Simulation summary

## amorphous Si3N4 with 4.3×10¹⁴ cm⁻² NH2 and 4.3×10¹⁴ cm⁻² NH, trimethoxy(propyl)silane adsorbed, slab cell with a surface area of 1.16 nm²
HSE06-D3(BJ)//r2SCAN+rVV10 results
remark: not checked against measurements; one patch of a glass that a learned potential made; the slab has a lower form
energy change on adsorption of the intact molecule (negative if bound): -0.98 eV

## clean (10-10) facet of wurtzite-structure ZnO, reaction ZnCl2(NH3)* + NH3(g) → ZnCl2(NH3)2* at a top Zn atom (originally bonded to 3 O), A = 1.34 nm² per surface cell
r2SCAN+rVV10 results
remark: not checked against measurements; a state may be metastable
reaction energy for uptake of the ligand: -1.30 eV

## gaseous VH, name: vanadium monohydride
PBE0-D3(BJ)//ωB97X-D3(BJ) results
remark: not checked against measurements
vertical ionization energy: 7.13 eV
adiabatic ionisation energy: 7.13 eV
vertical electron affinity: 0.42 eV
electron affinity E(optimized neutral) − E(optimized anion): 0.45 eV
vertical detachment energy (VDE) of the anion: 0.47 eV

## the aqueous reaction HCl + W(O)2(OH)(OW(O)2(OH)) → W(O)2Cl(OH) + W(O)2(OH)2, undissociated molecules at 1 mol/L in pure water, no explicit solvent
ωB97M-V/C-PCM//B3LYP-D4 results
remark: checked against only a few measurements
ΔG at 25 °C: -10.2 kJ mol⁻¹

## magnesium monoxide (MgO), Be_Mg defect, neutral charge state, relaxed off-site Be, defect density 1e20 cm^-3
PBEsol (partly with r2SCAN force constants) + T-matrix and Boltzmann transport results
remark: the same calculation in r2SCAN missed its lab check
κL (300 K, defect mass perturbation only): 51.5 W/m·K
κ_lat at 300 K with the defect modeled as a pure force-constant perturbation: 44.0 W/m·K

## gaseous WO(OH)⁺, triplet, cation of: hydroxooxotungsten
ωB97X-D3(BJ) results
ZPE correction: 0.432 eV

## [Ce(C2O4)(H2O)6]⁺(aq), dodecahedral, doublet, ligand bound by 2 carboxyl O; ligand, in any protonation state: oxalate
ωB97M-V/SMD//B3LYP-D4 with no outer waters results
lowest Ce–O(carboxyl) Wiberg bond index: 0.42
largest Wiberg bond index between Ce and a carboxyl O of the ligand: 0.46
minimum Ce–water Wiberg bond order: 0.28
maximum Ce–OH₂ Wiberg bond index: 0.30

## an adlayer of C2H5 on Ru(10-11), 0.93 nm² cell
rev-vdW-DF2 results
surface work function at 4.3 adsorbates/nm²: 3.51 eV
mean atoms-in-molecules (Bader) net charge per adsorbate at 4.3 per square nanometre: -0.33 e
surface work function at 5.4 adsorbates/nm²: 3.56 eV
mean atoms-in-molecules (Bader) net charge per adsorbate at 5.4 per square nanometre: -0.31 e
surface work function at 6.5 adsorbates/nm²: 3.80 eV
mean atoms-in-molecules (Bader) net charge per adsorbate at 6.5 per square nanometre: -0.27 e